Calculated properties

formula, symmetry, system, method, remark, E_vac − EF [eV], experiment
Pt4Cu5, I4/mmm, "(001) surface, 5.7 Å film", GAM, -, 4.99, -
Ag5Al3, -, "(100) film, about 9 Å thick ({103} on the underlying tetragonal axes)", HSE06, -, 4.30, -
tetragonal Ag₂Zn₂Sn(100) surface, P4/mbm, 3.9 Å film, vdW-DF3-opt1, doubtful, 4.24, -
cubic dinickel silicide(111) surface, Fm3̄m, 15.2 Å film, r2SCAN+rVV10, -, 4.57, Ni2Si (Pnma): work function = 4.9 eV
tetragonal CoPt(101) surface, I4₁/amd, 10.0 Å film, LDA, -, 5.31, -
TiTaNbMo6, Fmm2, "(100) surface, 9.1 Å film", PBEsol, -, 4.66, -
monoclinic NbNi₂Te₂Se, P2₁/m, "2D slab, 1 layer", SCAN+rVV10, -, 4.81, -
tetragonal Ir₄Co₅(100) surface, I4/mmm, 7.7 Å film, HSE06, "doubtful: the run may have ended in a false, metastable or unconverged electronic or spin state", 4.49, -